Crystal & Symmetry & Case & Method & Remark & Density of states within about 0.2 eV of the Fermi level [states/eV per atom] \\
\hline
ZrSnSe3Te & - & isolated sheet & r2SCAN & doubtful & 0.151 \\
Hf2NbC2N & #156 & - & r2SCAN+rVV10 & - & 0.244 \\